DFT results

Task: estimate the PBEsol result for WMoGeSi3 (Cm).
Answer: formation enthalpy -0.41 eV atom⁻¹